We ran PBEsol on HSE06 geometries on Hf on Si's site next to interstitial Na in α-quartz SiO2 [P3221] (charge 0, spin 1/2, about C1 symmetry, nucleus: Hf with 4 O at 1.95 to 2.03 Å, part of the defect and with the most spin) (remark: this charge is never the stable one) and found that its Voronoi spin population of the atom is 0.470 electrons.

When a complex of yttrium on the zirconium site and niobium on the zirconium site (Y_Zr–Nb_Zr) in monoclinic ZrO2 (charge -1, spin 1/2, about C1 symmetry, nucleus: Nb with 7 O at 2.01 to 2.28 Å, part of the defect and with the most spin) is calculated with r2SCAN on HSE06 geometries (remark: transition-metal guests' couplings missed their lab check; the orbital term is left out, and may be large; in a test radical the isotropic part was over 25% off the all-electron value), the axial part (A∥ − A_iso)/2 of the niobium-93 hyperfine tensor is 80.0 MHz.

We ran r2SCAN+rVV10 on the reaction AsH2C(CH3)3(g) → AsHC(CH3)3* + H* (dissociative adsorption; AsHC(CH3)3 goes to the Ga atom and H to the Sb atom) at two bonded surface atoms (bare Ga and bare Sb) on clean GaSb (110) (lateral cell area of 1.58 nm²) (remark: not checked against measurements) and found that its ΔE_ads before reaction (negative if bound) is -0.98 eV and its ΔE_rxn from the separated reactants to the product is -0.65 eV.

When the gas-phase dissociative ionization e⁻ + AsMe2(NEtMe) → AsMe2 + NEtMe⁺ (rearranged) + 2 e⁻ is calculated with ωB97M-V//ωB97X-D3(BJ) (remark: not checked against measurements), the thermodynamic threshold (T = 0 K) is 7.57 eV.

When an ordered alloy with carbon at a site fraction x = 1/8 on the gallium sublattice of GaAs [F-43m] (neutral Ga7CAs8 supercell, space group F-43m, uniaxial tension along [111], all other stress components relaxed) is calculated with RPBE (remark: not checked against measurements; the structure may change to another form before the highest stress; earlier instabilities weren't tested; the guest probably rearranges at a first, lower peak), the ideal tensile strength (a later, higher peak of the true stress) is 6.91 GPa.

When HfO2 in the tetragonal P42/nmc structure with Gd replacing 6.25% of the cations, charge-balanced by vacancies on 1.56% of the O sites (coherent with the (001) plane of the polar phase at -1% biaxial strain, in its own most stable orientation, one SQS supercell (Hf30Gd2O63)) is calculated with PBEsol (remark: the same calculation in r2SCAN+rVV10 missed its lab check; the tetragonal cell is distorted, and is tetragonal only on average), the ΔE vs. polar Pca21 film is 37.0 meV per formula unit.

When gaseous SnMe3(NC4H8) (name: trimethyl(pyrrolidino)tin) is calculated with binary-encounter-Bethe (BEB) theory on G0W0 levels//ωB97X-D3(BJ) (remark: not checked against measurements), the total electron-impact ionization cross section at 50 eV is 26.8 Å², the total electron-impact ionization cross section at 70 eV is 28.0 Å², the total electron-impact ionization cross section at 100 eV is 26.8 Å², the total electron-impact ionization cross section at 200 eV is 20.8 Å², the total electron-impact ionization cross section at 500 eV is 12.0 Å² and the total electron-impact ionization cross section at 1000 eV is 7.20 Å².

We ran r2SCAN+rVV10 on Hf_Mo with adjacent adsorbed H in monolayer 2H-MoSe2 without substrate (remark: depends on the cell's size; the same atoms are lower as another defect; such values missed their lab check) and found that its donor level (+1/0) above Ev is -0.21 eV, its donor ionization energy (+1/0) is 1.78 eV and its ε(+1/0) vs. vacuum is -5.79 eV.

We ran DD-PBE0 on HSE06 geometries on As on C's site next to interstitial C in C [Fd-3m] (charge 0, spin 1/2, about Cs symmetry, nucleus: C with 4 C at 1.38 to 1.55 Å, 1.38 Å from the atom with the most spin) (remark: its atoms moved far from the named sites) and found that its carbon-13 contact hyperfine coupling is -22.6 MHz, its ¹³C anisotropic hyperfine parameter b (A∥ = a + 2b) is -1.80 MHz and its Voronoi spin population of the atom is 0.004 electrons.

We ran r2SCAN on a complex of a carbon vacancy and phosphorus on the carbon site (V_C–P_C) in 4H-SiC [P6_3mc] (on two quasi-cubic C lattice sites, total spin moment 0 μB in the +3 charge state and 1 μB in the +2 charge state) (remark: the pair isn't bound at some charges) and found that its mass-weighted structural difference ΔQ = (Σ mi ΔR_i²)^½ between charge states +3 and +2 is 1.58 amu^½ Å and its maximum atomic displacement between charge states +3 and +2 is 0.19 Å.

We ran PBEsol ΔSCF on r2SCAN+rVV10 geometries on a Cl atom (in Cl2Si; bonded to Si; one of 2 alike) of reacted SiH2Cl2 (split into Cl2Si (on Pt) and 2 × H (on Pt)) on adsorbate-free Pt (111) facet (0.94 nm⁻² coverage) (remark: its lab check passed, but had no case like this; other products may be lower) and found that its binding energy of the Cl 2p3/2 photoemission line (zero at the Fermi level, calibrated using one measured line) is 198.71 eV.

We ran rev-vdW-DF2 on the reaction Ti(N(CH3)2)Cl* → TiCl* + N(CH3)2* on N/Ti-terminated TiN(100) (remark: this method missed its lab check; an earlier saddle may be higher) and found that its transition-state energy relative to the adsorbed reactant is 1.83 eV.